DFT results

SevenNet-l3i5 (machine-learned potential) predicts that Ag₂In₂SeS₃ [C2] (+1.5% biaxial strain parallel to (001)) has a mean atomic volume of 26 A^3/atom.

WC gives GeSi₃ [P3m1] a mean atomic volume of 21 A^3/atom.

PET-OMat-S (machine-learned potential) gives Ga₂Al₃As₅ [I4̄m2] a mean atomic volume of 24 A^3/atom.

r2SCAN gives ZrVW [Imma] a mean atomic volume of 17 A^3/atom.

HSE06 gives RhIr₇ [Fm3̄m] a mean atomic volume of 14 A^3/atom.

rVV10 predicts that PbAt₂ [P6₃mc] (uniaxially strained by +2.4% along [112̄0]) has a mean atomic volume of 46 A^3/atom.

PBEsol gives Mg₆Pd₂Zn [P3̄m1] a mean atomic volume of 18 A^3/atom.

r2SCAN predicts that NbPtGa [F4̄3m] (uniaxially strained by +2% along [001]) has a mean atomic volume of 18 A^3/atom.